DFT results

Task: estimate the DFT-r2SCAN result for Cd incorporated on the In sublattice (CdIn) in chalcopyrite CuInSe2 [I-42d, #122] (1 in 8) (remark: doubtful: it includes the strain energy of another functional's geometry).
Answer: substitutional energy 0.28 eV

Q: What does DFT-r2SCAN give for GaAlNP [P2221, #17]?
A: The V/N is 15.1 Å3/atom.

Task: estimate the DFT (LDA) result for P incorporated on the Se sublattice (PSe) (site 1 of 2) in Mo4S3Se2Te3 [Cm, #8] (25% P).
Answer: calculated HOMO-LUMO energy gap ΔE_HL 0.000 eV

Task: estimate the DFT (LDA) result for the (100) face of Mo3Ag2 [C2/m, #12] (20.4 Å film) (remark: doubtful: it includes the strain energy of another functional's geometry).
Answer: E_surf 2.74 J/m2

Q: What does DFT-r2SCAN give for a thin film exposing the (110) face of Cs2WCl6 (about 7 Å thick, with F for the outermost Cl)?
A: The work function Φ is 3.39 eV.

Q: What does DFT-PBE give for CsCl-type SiRu [Pm-3m, #221] (remark: doubtful)?
A: The DOS within ~0.2 eV of E_F is 0.130 states/eV per atom.

Task: estimate the HSE06@PBE result for the (010) face of SrSnS2 [P21/c, #14] (5.8 Å film).
Answer: E_vac − E_CBM 1.84 eV

Q: What does DFT-PBEsol give for HfZr5Si2O16 [I-4m2, #119]?
A: The formation energy per atom is -3.39 eV per atom.